Simulation summary

crystal; system; theory; remark; integrated IR absorption intensity per cell, polarised along the surface normal [km/mol]
adsorbate-free Ge(100) with tilted dimers in a p(2×2) arrangement; "band of the rock of CH3 bonded to N (the highest in wavenumber of 4 such; one mode per cell) at the reacting site after the step SiMe3(NMe2) → SiMe3* + NMe2*, 1.3 nm² supercell"; r2SCAN+rVV10; "not checked against measurements; the product may have lower forms"; 1.7